- wurtzite CdS, nitrogen interstitial defect (N_i): DD-RSH-CAM distance from the N atom to its nearest neighbour, S (charge +2) 1.67 Å, distance from the N atom to its nearest neighbour, S (charge +1) 1.55 Å, distance from the N atom to its nearest neighbour, S (charge 0) 1.65 Å, distance from the N atom to its nearest neighbour, S (charge -1) 1.72 Å